DFT results

1. HoCo3B2 [P6/mmm]: r²SCAN Raman shift of the strongest line 563 1/cm
2. GeAs4S8 [F-43m]: r2SCAN+rVV10 and r2SCAN Raman shift of the strongest line 79 1/cm, area fraction of the most intense Raman line in per cent 77, differential Raman cross section per unit volume of the strongest line 120000 ×10⁻⁹ per cm per sr, total Raman efficiency S_tot 160000 ×10⁻⁹ per cm per sr, average electronic permittivity ε_el 10.57
3. ordered CaGe0.5Si0.5N2 [I-4]: r²SCAN Raman shift of the strongest line 539 1/cm, area fraction of the most intense Raman line in per cent 45, differential Raman cross section per unit volume of the strongest line 160 ×10⁻⁹ per cm per sr, total Raman efficiency S_tot 350 ×10⁻⁹ per cm per sr, average electronic permittivity ε_el 4.91
4. SrZnOSe [Cmc21]: r²SCAN Raman shift of the strongest line 201 1/cm, area fraction of the most intense Raman line in per cent 17, differential Raman cross section per unit volume of the strongest line 32 ×10⁻⁹ per cm per sr, total Raman efficiency S_tot 190 ×10⁻⁹ per cm per sr, average electronic permittivity ε_el 4.60
5. Cd2SeS [I-42d]: r2SCAN+rVV10 and r2SCAN Raman shift of the strongest line 173 1/cm, area fraction of the most intense Raman line in per cent 21, differential Raman cross section per unit volume of the strongest line 59 ×10⁻⁹ per cm per sr, total Raman efficiency S_tot 280 ×10⁻⁹ per cm per sr, average electronic permittivity ε_el 6.00
6. ZnGaAlF6 (zinc gallium aluminum fluoride) [P312]: r²SCAN Raman shift of the strongest line 527 1/cm, area fraction of the most intense Raman line in per cent 39, differential Raman cross section per unit volume of the strongest line 20 ×10⁻⁹ per cm per sr, total Raman efficiency S_tot 51 ×10⁻⁹ per cm per sr, average electronic permittivity ε_el 2.38
7. Rb2S5 (rubidium pentasulfide) [P212121]: r2SCAN+rVV10 and r2SCAN Raman shift of the strongest line 414 1/cm, area fraction of the most intense Raman line in per cent 31, differential Raman cross section per unit volume of the strongest line 1600 ×10⁻⁹ per cm per sr, total Raman efficiency S_tot 5100 ×10⁻⁹ per cm per sr, average electronic permittivity ε_el 3.94
8. scheelite-type yttrium orthovanadate [I41/a]: r²SCAN Raman shift of the strongest line 847 1/cm, area fraction of the most intense Raman line in per cent 36, differential Raman cross section per unit volume of the strongest line 590 ×10⁻⁹ per cm per sr, total Raman efficiency S_tot 1600 ×10⁻⁹ per cm per sr, average electronic permittivity ε_el 4.60
9. Zn(IO3)(OH) [Cc]: r2SCAN+rVV10 and r2SCAN Raman shift of the strongest line 801 1/cm, area fraction of the most intense Raman line in per cent 23, differential Raman cross section per unit volume of the strongest line 380 ×10⁻⁹ per cm per sr, total Raman efficiency S_tot 1700 ×10⁻⁹ per cm per sr, average electronic permittivity ε_el 3.34
10. CaSi2O5 [P-1]: r²SCAN Raman shift of the strongest line 651 1/cm, area fraction of the most intense Raman line in per cent 8, differential Raman cross section per unit volume of the strongest line 7.9 ×10⁻⁹ per cm per sr, total Raman efficiency S_tot 96 ×10⁻⁹ per cm per sr, average electronic permittivity ε_el 3.05
11. SrCaMo2O8 [I-4m2]: r²SCAN Raman shift of the strongest line 328 1/cm, area fraction of the most intense Raman line in per cent 22, differential Raman cross section per unit volume of the strongest line 120 ×10⁻⁹ per cm per sr, total Raman efficiency S_tot 560 ×10⁻⁹ per cm per sr, average electronic permittivity ε_el 3.11
12. Cu3TeS3F [R3m]: r²SCAN Raman shift of the strongest line 359 1/cm, area fraction of the most intense Raman line in per cent 53, differential Raman cross section per unit volume of the strongest line 67000 ×10⁻⁹ per cm per sr, total Raman efficiency S_tot 130000 ×10⁻⁹ per cm per sr, average electronic permittivity ε_el 9.61
13. Sn2IF3 [C2221]: r²SCAN Raman shift of the strongest line 55 1/cm, area fraction of the most intense Raman line in per cent 32, differential Raman cross section per unit volume of the strongest line 630 ×10⁻⁹ per cm per sr, total Raman efficiency S_tot 2000 ×10⁻⁹ per cm per sr, average electronic permittivity ε_el 4.48
14. Mg2Ge3O8 [C2/m]: r²SCAN Raman shift of the strongest line 699 1/cm, area fraction of the most intense Raman line in per cent 47, differential Raman cross section per unit volume of the strongest line 69 ×10⁻⁹ per cm per sr, total Raman efficiency S_tot 150 ×10⁻⁹ per cm per sr, average electronic permittivity ε_el 3.28
15. Mo2Te3Se [P3m1]: r2SCAN+rVV10 and r2SCAN Raman shift of the strongest line 176 1/cm, area fraction of the most intense Raman line in per cent 53, differential Raman cross section per unit volume of the strongest line 6200 ×10⁻⁹ per cm per sr, total Raman efficiency S_tot 12000 ×10⁻⁹ per cm per sr, average electronic permittivity ε_el 15.11
16. SrGeTeO6 [P312]: r²SCAN Raman shift of the strongest line 715 1/cm, area fraction of the most intense Raman line in per cent 84, differential Raman cross section per unit volume of the strongest line 280 ×10⁻⁹ per cm per sr, total Raman efficiency S_tot 330 ×10⁻⁹ per cm per sr, average electronic permittivity ε_el 3.22
17. Tm(HCO2)3 (thulium formate) [R3m]: r²SCAN Raman shift of the strongest line 3078 1/cm, area fraction of the most intense Raman line in per cent 29, differential Raman cross section per unit volume of the strongest line 100 ×10⁻⁹ per cm per sr, total Raman efficiency S_tot 350 ×10⁻⁹ per cm per sr, average electronic permittivity ε_el 2.98
18. KLaSi(CN2)4 [P21212]: r²SCAN Raman shift of the strongest line 2191 1/cm, area fraction of the most intense Raman line in per cent 19, differential Raman cross section per unit volume of the strongest line 180 ×10⁻⁹ per cm per sr, total Raman efficiency S_tot 960 ×10⁻⁹ per cm per sr, average electronic permittivity ε_el 3.05
19. ordered CuGa0.5Al0.5S2 [I-42m]: r²SCAN Raman shift of the strongest line 331 1/cm, area fraction of the most intense Raman line in per cent 47, differential Raman cross section per unit volume of the strongest line 2200 ×10⁻⁹ per cm per sr, total Raman efficiency S_tot 4800 ×10⁻⁹ per cm per sr, average electronic permittivity ε_el 6.59
20. BaSrMgP2 (barium strontium magnesium phosphide) [Cmc21]: r2SCAN+rVV10 and r2SCAN Raman shift of the strongest line 99 1/cm, area fraction of the most intense Raman line in per cent 14, differential Raman cross section per unit volume of the strongest line 300 ×10⁻⁹ per cm per sr, total Raman efficiency S_tot 2200 ×10⁻⁹ per cm per sr, average electronic permittivity ε_el 7.21
21. C3H4KN7O [P21]: r2SCAN+rVV10 and r2SCAN Raman shift of the strongest line 1597 1/cm, area fraction of the most intense Raman line in per cent 15, differential Raman cross section per unit volume of the strongest line 150 ×10⁻⁹ per cm per sr, total Raman efficiency S_tot 960 ×10⁻⁹ per cm per sr, average electronic permittivity ε_el 2.65
22. scheelite-type calcium molybdate: r²SCAN Raman shift of the strongest line 892 1/cm, area fraction of the most intense Raman line in per cent 37, differential Raman cross section per unit volume of the strongest line 450 ×10⁻⁹ per cm per sr, total Raman efficiency S_tot 1200 ×10⁻⁹ per cm per sr, average electronic permittivity ε_el 3.75
23. InTaO4 (indium tantalate) [Pnc2]: r²SCAN Raman shift of the strongest line 423 1/cm, area fraction of the most intense Raman line in per cent 21, differential Raman cross section per unit volume of the strongest line 160 ×10⁻⁹ per cm per sr, total Raman efficiency S_tot 790 ×10⁻⁹ per cm per sr, average electronic permittivity ε_el 4.56
24. Ba5Au2O8 [I4/mmm]: r²SCAN Raman shift of the strongest line 558 1/cm, area fraction of the most intense Raman line in per cent 39, differential Raman cross section per unit volume of the strongest line 450 ×10⁻⁹ per cm per sr, total Raman efficiency S_tot 1200 ×10⁻⁹ per cm per sr, average electronic permittivity ε_el 4.53
25. orthorhombic magnesium tin nitride: r²SCAN Raman shift of the strongest line 555 1/cm, area fraction of the most intense Raman line in per cent 55, differential Raman cross section per unit volume of the strongest line 660 ×10⁻⁹ per cm per sr, total Raman efficiency S_tot 1200 ×10⁻⁹ per cm per sr, average electronic permittivity ε_el 5.51
26. tetragonal bismuth oxychloride: r2SCAN+rVV10 and r2SCAN Raman shift of the strongest line 149 1/cm, area fraction of the most intense Raman line in per cent 52, differential Raman cross section per unit volume of the strongest line 790 ×10⁻⁹ per cm per sr, total Raman efficiency S_tot 1500 ×10⁻⁹ per cm per sr, average electronic permittivity ε_el 5.57
27. BaTiO3 [C2221]: r²SCAN Raman shift of the strongest line 192 1/cm, area fraction of the most intense Raman line in per cent 18, differential Raman cross section per unit volume of the strongest line 990 ×10⁻⁹ per cm per sr, total Raman efficiency S_tot 5400 ×10⁻⁹ per cm per sr, average electronic permittivity ε_el 5.17; vs lab value: BaTiO3 (P4mm): electronic permittivity = 5.76 (square of refractive index)
28. La2O2(CO3) (lanthanum oxycarbonate) [C2/c]: r²SCAN Raman shift of the strongest line 345 1/cm, area fraction of the most intense Raman line in per cent 18, differential Raman cross section per unit volume of the strongest line 89 ×10⁻⁹ per cm per sr, total Raman efficiency S_tot 510 ×10⁻⁹ per cm per sr, average electronic permittivity ε_el 3.62
29. CaB5O7F3 [Cmc21]: r²SCAN Raman shift of the strongest line 106 1/cm, area fraction of the most intense Raman line in per cent 13, differential Raman cross section per unit volume of the strongest line 7.1 ×10⁻⁹ per cm per sr, total Raman efficiency S_tot 53 ×10⁻⁹ per cm per sr, average electronic permittivity ε_el 2.36
30. ordered Ga0.75Al0.25N [P-43m]: r²SCAN Raman shift of the strongest line 572 1/cm, area fraction of the most intense Raman line in per cent 74, differential Raman cross section per unit volume of the strongest line 76 ×10⁻⁹ per cm per sr, total Raman efficiency S_tot 100 ×10⁻⁹ per cm per sr, average electronic permittivity ε_el 5.12
31. Al2Te5 (aluminum telluride) [C2/m]: r2SCAN+rVV10 and r2SCAN Raman shift of the strongest line 142 1/cm, area fraction of the most intense Raman line in per cent 33, differential Raman cross section per unit volume of the strongest line 10000 ×10⁻⁹ per cm per sr, total Raman efficiency S_tot 31000 ×10⁻⁹ per cm per sr, average electronic permittivity ε_el 10.01
32. Be4Si2O7(OH)2 [Cmc21]: r²SCAN Raman shift of the strongest line 3686 1/cm, area fraction of the most intense Raman line in per cent 20, differential Raman cross section per unit volume of the strongest line 18 ×10⁻⁹ per cm per sr, total Raman efficiency S_tot 91 ×10⁻⁹ per cm per sr, average electronic permittivity ε_el 2.57